crystal; system; theory; Wiberg bond order from Cr to the ligand's phosphoryl O; lowest Wiberg bond order from Cr to oxo; highest Wiberg bond order from Cr to oxo
aqueous-phase [CrO3(H3PO4)]; "tetrahedral, singlet, ligand bound by 1 phosphoryl O, protonated at phosphoryl O ×3; ligand, in any protonation state: phosphate"; ωB97M-V/SMD//B3LYP-D4 with no outer waters; 0.43; 1.63; 1.64